With PBEsol, we obtain for a neutral N vacancy (VN) in LaAl2N3 (space group Cmc21, no. 36) (N-rich) a formation enthalpy of 3.76 eV.